Calculated properties

With HSE06, we obtain for thallium calcium chloride (TlCaCl₃) in Pnma a calculated smallest direct gap of 5.42 eV.